Simulation summary

amorphous GeSe2, reaction Ge-Se + H2O → Ge-OH + H-Se of one molecule with one Ge-Se bond, at one 2.41 Å bond picked for a low transition state, with the attacked Ge bonded to 4 Se, and the leaving Se to 2 Ge at an angle of 108° to the bond
functional: PBE0-D3(BJ) on r2SCAN+rVV10 geometries
remark: a learned potential made the glass
theoretical zone-center band gap of the bare supercell before adding the molecule: 2.25 eV
theoretical E$_g$(Γ) of the cell in the reactant complex: 2.24 eV
theoretical product-state energy gap of the cell at the Gamma point: 2.25 eV